{"compound": "Sr4ZnCd", "space_group": "P4/nmm", "method": "r²SCAN", "D(E) averaged from about 0.4 eV below to about 0.4 eV above E_F [states/eV per atom]": 0.810}
{"compound": "LaAlS3", "space_group": "R-3c", "method": "MACE-MPA-0+D3(BJ) (machine-learned potential)", "frequency of the lowest Γ-point optical mode (negative values denote imaginary frequencies) [cm-1]": 32.68}
{"compound": "trigonal GePb₄Sn", "space_group": "P3m1", "method": "r²SCAN", "D(E) averaged from about 0.4 eV below to about 0.4 eV above E_F [states/eV per atom]": 0.267}
{"compound": "orthorhombic Ba₃CdO₄", "space_group": "Cmmm", "system": "cell parameters taken from Ba₃SrO₄", "method": "HSE", "m_e* [mₑ]": 0.33}
{"compound": "Hf2Ti4PdSb", "space_group": "Pm", "method": "r²SCAN", "enthalpy of formation [eV atom⁻¹]": -0.3}
{"compound": "monoclinic C₄H₉Cl₂F₃O₃PSeSb", "space_group": "P2₁/c", "method": "HISS+SOC", "computed VBM–CBM gap [eV]": 5.0}
{"compound": "rhombohedral Pb₇Se₃Te₄", "space_group": "R-3m", "system": "-0.8% uniaxial strain parallel to [0001]", "method": "r²SCAN", "cell volume per atom [Å^3/atom]": 32}
{"compound": "tetragonal Fe₇Pd₅Pt₂", "space_group": "P4/mmm", "method": "GGA-PBEsol", "net spin moment [μB per atom]": 1.6}